Simulation summary

brownmillerite-type Ca$_{2}$MnAlO$_{5}$ / r²SCAN / site moments (Mn) 3.28 μB
Fe1 Ni8 (#139) / r²SCAN / highest phonon frequency 303 cm-1 / mean phonon frequency 214 cm-1 / Debye temperature of the mean phonon frequency 411 K / widest phonon gap 0 cm-1 / zero point energy 39.8 meV/atom / isochoric specific heat at 298 K 0.389 J/(g K)
Cd2 Ge1 P4 Sn1 (#82) / HSE06+SOC / undoped carriers of each sign (900 K) 2.3e+15 per cm³
Ag3AuTe2 (I4132) / r²SCAN / static permittivity 28.4
Cu2 Mg1 (#227) / r²SCAN / superconducting temperature at other mu star (0.10) 0.00 K / superconducting temperature at other mu star (0.16) 0.00 K
tetragonal CsPb2Cl5 (I4/mcm) / r2SCAN+rVV10 / mean phonon frequency (Cs) 60 cm-1 / mean phonon frequency (Pb) 60 cm-1 / mean phonon frequency (Cl) 139 cm-1
beta-MnB$_{4}$O$_{7}$, at 300 K / r2SCAN+U / lattice thermal conductivity within one 100 nm grain (a) 11 W/(m K) / lattice thermal conductivity within one 100 nm grain (b) 11 W/(m K) / lattice thermal conductivity within one 100 nm grain (c) 13 W/(m K)
B1 H4 Na1 O4 (#14) / r2SCAN+rVV10 and r2SCAN / electron Frohlich coupling 2.56 / electron polaron binding 192 meV / electron polaron mass 0.92 m_e / hole Frohlich coupling 9.69 / mean longitudinal polar phonon 73 meV